formula	system	method	remark	result
B on Si's site with added H near the interface of Si4O5N2 on Si(001)	1.1 Å into the Si from interface 1	HISS	one site in one model; not checked against measurements	H binding energy at fixed charge state q = 0 (free-atom reference, positive = bound) 3.54 eV; binding energy E_b with respect to a free H atom (E_F at the Si VBM, E_b > 0 if bound) 2.58 eV; binding energy E_b with respect to a free H atom (E_F at Si mid-gap, E_b > 0 if bound) 3.28 eV; H detachment energy to a free atom (electron chemical potential at the Si conduction band bottom, positive if bound) 2.93 eV
Ge vacancy with added H near the interface of pseudomorphic Si0.5Ge0.5 on Si(001)	d_int = 3.5 Å (in Si0.5Ge0.5, from interface #1)	HISS	one site in one model; not checked against measurements	H binding energy at fixed charge state q = -1 (free-atom reference, positive = bound) 2.97 eV; H binding energy at fixed charge state q = -2 (free-atom reference, positive = bound) 2.79 eV; binding energy relative to an isolated H atom with the Fermi level at midgap of Si0.5Ge0.5 (positive = bound) 3.11 eV; H binding energy E_b (free-atom reference, positive if bound, E_F at the Si0.5Ge0.5 CBM) 2.79 eV
near-interfacial V_O defect with one H atom added, a-ZrO2 on a-Al2O3	0.1 angstroms inside the Al2O3 (amorphous) from interface 1	HISS	one site in one model; a nearby site is lower; a lower state of another sort isn't counted; not checked against measurements	H binding energy at fixed charge state q = 0 (free-atom reference, positive = bound) 3.57 eV
O vacancy plus H close to the interface between orthorhombic-phase Hf0.5Zr0.5O2(100) and amorphous SiO2	5.7 angstroms inside the SiO2 (amorphous) from interface 1	DFT-r2SCAN	one site in one model; includes a wider rearrangement of the stack; not checked against measurements	H binding energy at fixed charge state q = +1 (free-atom reference, positive = bound) 3.03 eV; binding energy (positive if bound) relative to a free H atom (Fermi level at mid-gap of orthorhombic Hf0.5Zr0.5O2) 2.73 eV
H-decorated V_O near the interface between amorphous SiO2 and the (-201) face of β-Ga2O3	1.0 Å on the β-Ga2O3 side of interface 1	DFT-r2SCAN	one site in one model; a nearby site is lower; a lower state of another sort isn't counted; the passivant doesn't stay bonded at the defect; its depth differs with its charge; not checked against measurements	binding energy (positive if bound) relative to a free H atom (Fermi level at mid-gap of β-Ga2O3) 4.18 eV
Pt on Si's site with added H near the interface of SiO2 on Si(001) (model 3)	3.4 Å into the Si from interface 1	DFT-HSE06	one site in one model; not checked against measurements	H binding energy at fixed charge state q = +1 (free-atom reference, positive = bound) 2.64 eV; H binding energy at fixed charge state q = -1 (free-atom reference, positive = bound) 2.58 eV; H binding energy at fixed charge state q = -2 (free-atom reference, positive = bound) 2.55 eV; binding energy E_b with respect to a free H atom (E_F at the Si VBM, E_b > 0 if bound) 2.44 eV; binding energy E_b with respect to a free H atom (E_F at Si mid-gap, E_b > 0 if bound) 2.30 eV; H detachment energy to a free atom (electron chemical potential at the Si conduction band bottom, positive if bound) 2.58 eV
Ti_Ga with added H near the a-HfO2/a-InGaZnO4 interface	2.9 angstroms inside the InGaZnO4 (amorphous) from interface 1	HISS	one site in one model; not checked against measurements	energy gain on capture of a free H atom (positive if bound), Fermi level at the a-InGaZnO4 valence band maximum 5.87 eV; E_b(H) at E_F = midgap of a-InGaZnO4 (vs. free H atom, E_b > 0 means bound) 4.10 eV; energy gain on capture of a free H atom (positive if bound), Fermi level at the a-InGaZnO4 conduction band minimum 2.32 eV
near-interfacial V_O defect with one H atom added, a-Al2O3 on a-InGaZnO4	2.0 angstroms inside the Al2O3 (amorphous) from interface 1	HISS	one site in one model; the defect moves or rebonds away from this site; a lower structure may be missing; the passivant doesn't stay bonded at the defect; its depth differs with its charge; not checked against measurements	H binding energy at fixed charge state q = +2 (free-atom reference, positive = bound) 0.77 eV
a C dangling bond (backed by three Si) with added H near the interface of SiO2 on the polar faces of 4H-SiC (model 2)	0.9 Å into the 4H-SiC from interface 2, the C face, (000-1), of 4H-SiC against SiO2	DFT-r2SCAN	one site in one model; a lower structure may be missing; the same calculation in HSE06 missed its lab check	H binding energy at fixed charge state q = 0 (free-atom reference, positive = bound) 4.48 eV; H binding energy E_b (vs. free atom, positive = bound, E_F at the 4H-SiC VBM) 4.48 eV; E_bind(H) (isolated-atom reference, exothermic positive, E_F at midgap of 4H-SiC) 4.48 eV; energy gain on capture of a neutral H atom from vacuum (Fermi level at the 4H-SiC conduction-band minimum, positive if exothermic) 3.26 eV
Si dangling bond (backed by three Si) with added H near the interface of HfO2/SiO2 on Si(001)	0.6 Å inside the Si from interface 1, where its top (001) surface meets SiO2	DFT-r2SCAN	one site in one model; a lower structure may be missing; the same calculation in HSE06 missed its lab check	H binding energy at fixed charge state q = 0 (free-atom reference, positive = bound) 3.46 eV; binding energy E_b with respect to a free H atom (E_F at the Si VBM, E_b > 0 if bound) 3.46 eV; binding energy E_b with respect to a free H atom (E_F at Si mid-gap, E_b > 0 if bound) 3.46 eV; H detachment energy to a free atom (electron chemical potential at the Si conduction band bottom, positive if bound) 3.26 eV
N_O with added H near the a-HfO2/a-In2O3 interface	0.6 angstroms inside the In2O3 (amorphous) from interface 1	HISS	one site in one model; includes a wider rearrangement of the stack; a lower state of another sort isn't counted; the passivant doesn't stay bonded at the defect; an unsure charge correction; its depth differs with its charge; not checked against measurements	H binding energy at fixed charge state q = +5 (free-atom reference, positive = bound) 3.00 eV; energy gain on capture of a free H atom (positive if bound), Fermi level at the a-In2O3 valence band maximum 6.03 eV; E_b(H) at E_F = midgap of a-In2O3 (vs. free H atom, E_b > 0 means bound) 4.55 eV
substitutional nitrogen on the oxygen site with additional hydrogen in the vicinity of the amorphous Al2O3/bixbyite In2O3(001) interface	site in bixbyite In2O3, depth 7.2 Å, origin at interface 1	DFT-r2SCAN	one site in one model; the defect moves or rebonds away from this site; an unsure charge correction; the passivant doesn't stay bonded at the defect; a nearby site is lower; a lower state of another sort isn't counted; not checked against measurements	H binding energy at fixed charge state q = +4 (free-atom reference, positive = bound) 2.76 eV